{"compound": "NaCo(SO4)2", "space_group": "C2/m", "method": "r2SCAN+U", "number of electrons in occupied 3d states per Co atom": 6.8, "band center ε_3d − E_VBM of occupied Co states [eV]": -4.78, "number of electrons in occupied 3p states per S atom": 1.2, "band center ε_3p − E_VBM of occupied S states [eV]": -6.20, "number of electrons in occupied 2p states per O atom": 4.9, "band center ε_2p − E_VBM of occupied O states [eV]": -3.04}